Simulation summary

- GeSb₂STe₃ (space group R3m, No. 160), neutral Ge antisite on the Te site (next to 6 Sb), cell size N_atoms = 28: r2SCAN calculated gap between filled and empty levels 0.000 eV
- ScAlO₃ (space group R3c, No. 161), Al-site Pb, 12.5% Pb doping: PBEsol calculated gap between filled and empty levels 0.173 eV